Simulation summary

The band of the antisymmetric Hf-Cl stretch of Cl bonded to Hf (one mode per cell) at the reacting site before the step O-H* + O-HfCl3* → (O)2HfCl2* + HCl (earlier: HfCl4 binds at O-H and loses Cl as HCl) on amorphous SiO2 with a surface OH density of 4.1 nm⁻² (cell area 1.5 nm²) was studied in rev-vdW-DF2 (remark: one small patch, and a learned potential made the glass), where its mean length of the bonds involved in the stretch equals 2.395 Å.
Within rev-vdW-DF2, the band of the symmetric Si-H stretch of SiH2 bonded to two Si (one mode per cell) at the reacting site after the step SiH2(g) → SiH2* (at the two atoms of one dimer (bare Si and bare Si)) on bare silicon (001) surface with a 2×1 reconstruction (cell area 2.4 nm²) (remark: the product may have lower forms) is found to have a mean length of the bonds involved in the stretch of 1.495 Å.